Computed values

Ca2PdGa7 (P-4m2) was studied in r²SCAN, where its interband contribution to ε_2 at 3 eV equals 17 and its interband contribution to ε_2 at 5 eV equals 7.0.
CaSi (Pnma) was studied in r²SCAN, where its interband contribution to ε_2 at 3 eV equals 11 and its interband contribution to ε_2 at 5 eV equals 6.8.
Within r²SCAN, La4Ir2Sn3Ge2 (C2/m) is found to have an interband contribution to ε_2 at 3 eV of 13 and an interband contribution to ε_2 at 5 eV of 8.7.
Within r²SCAN, MnPdZn2 (Fm-3m) is found to have an interband contribution to ε_2 at 3 eV of 9.3 and an interband contribution to ε_2 at 5 eV of 6.1.